r2SCAN molecular dynamics run on amorphous Si2N2O with 1.7 NH2, 3.4 OH and 3.4 NH per nm², recoil ejection of NH2 from the surface, COM kick to NH2 along the outward normal, E_recoil = 5.7 eV, 1 N-Si bond to slab, group's N at depth 0.66 Å from topmost atom, A_cell = 1.18 nm², T = 0 K, one run (remark: a learned potential made the glass) finished: surface-normal KE of NH2 at 6.81 fs = 3.92 eV, surface-normal KE of NH2 at 15.41 fs = 1.88 eV, surface-normal KE of NH2 at 28.91 fs = 0.70 eV, surface-normal KE of NH2 at 49.91 fs = 0.36 eV